O vacancy near the interface of monoclinic HfO2(001) on amorphous SiO2, 3.5 Å into monoclinic HfO2 from interface 2, site bonded to 3 Hf; HISS (remark: one site in one model; the defect moves or rebonds away from this site; a nearby site is lower; a lower state of another sort isn't counted; the same calculation in HSE06 missed its lab check); defect level (+2/+1) measured from the valence band edge of monoclinic HfO2: 4.68 eV